Ca2CrZrO6 (space group P21/c, no. 14) by HSE06 -> optical permittivity ε_opt 4.95, refractive index 2.22, birefringence 0.071, sub-gap reflectivity R 0.144, high-frequency polarizability α_∞ 15.9 Å³ per formula unit
NiB2S4O16 (space group C2/c, no. 15) by r²SCAN+U and HSE06 -> optical permittivity ε_opt 2.46, lattice contribution to the static dielectric constant 2.23, refractive index 1.57, birefringence 0.026, sub-gap reflectivity R 0.049, high-frequency polarizability α_∞ 21.1 Å³ per formula unit
Mg8ZnN6 (space group P63/mcm) by r²SCAN (remark: has imaginary modes) -> optical permittivity ε_opt 5.18, lattice contribution to the static dielectric constant 8.37, refractive index 2.28, birefringence 0.101, sub-gap reflectivity R 0.152, high-frequency polarizability α_∞ 25.8 Å³ per formula unit
CaGaNbO5 (space group C2/c, no. 15) by HSE06 -> optical permittivity ε_opt 3.92, refractive index 1.98, birefringence 0.069, sub-gap reflectivity R 0.108, high-frequency polarizability α_∞ 12.2 Å³ per formula unit
FePO4-II by HSE06 -> optical permittivity ε_opt 3.72, refractive index 1.93, birefringence 0.156, sub-gap reflectivity R 0.101, high-frequency polarizability α_∞ 7.38 Å³ per formula unit [expt.: FePO4 (heterosite, Pnma): refractive index = 1.86 (at 589 nm, least principal value, natural mineral, may contain Mn)]
InVO4 (space group C2/m, no. 12) by r²SCAN (remark: has imaginary modes) -> optical permittivity ε_opt 5.11, refractive index 2.26, birefringence 0.490, sub-gap reflectivity R 0.149, high-frequency polarizability α_∞ 10.8 Å³ per formula unit, highest polar LO phonon frequency 1030 1/cm
Mn3Nb6O11 (space group P-3m1, no. 164) by HSE06 -> optical permittivity ε_opt 6.83, refractive index 2.61, birefringence 0.257, sub-gap reflectivity R 0.200, high-frequency polarizability α_∞ 38.7 Å³ per formula unit
α-(UO2)2(C2O4)(OH)2·2H2O by r²SCAN and r²SCAN+rVV10 -> optical permittivity ε_opt 3.01, lattice contribution to the static dielectric constant 3.38, refractive index 1.73, birefringence 0.223, sub-gap reflectivity R 0.072, high-frequency polarizability α_∞ 24.0 Å³ per formula unit
CuZn(OH)3Cl (space group P21/m, no. 11) by r²SCAN+rVV10 and HSE06 -> optical permittivity ε_opt 3.02, lattice contribution to the static dielectric constant 3.81, refractive index 1.74, birefringence 0.042, sub-gap reflectivity R 0.073, high-frequency polarizability α_∞ 9.40 Å³ per formula unit
BiSb3S6 (space group P21/m, no. 11) by r²SCAN and r²SCAN+rVV10 -> optical permittivity ε_opt 11.6, lattice contribution to the static dielectric constant 83.5, refractive index 3.41, birefringence 0.692, sub-gap reflectivity R 0.298, high-frequency polarizability α_∞ 46.4 Å³ per formula unit
Cu3TaTe2Se2 (space group Cmm2, no. 35) by r²SCAN and r²SCAN+rVV10 -> optical permittivity ε_opt 7.83, lattice contribution to the static dielectric constant 0.28, refractive index 2.80, birefringence 0.110, sub-gap reflectivity R 0.224, high-frequency polarizability α_∞ 31.7 Å³ per formula unit
FeC4O4·2H2O (space group R-3, no. 148) by r²SCAN+U+rVV10 and HSE06 -> optical permittivity ε_opt 2.58, lattice contribution to the static dielectric constant 1.64, refractive index 1.61, birefringence 0.008, sub-gap reflectivity R 0.054, high-frequency polarizability α_∞ 15.0 Å³ per formula unit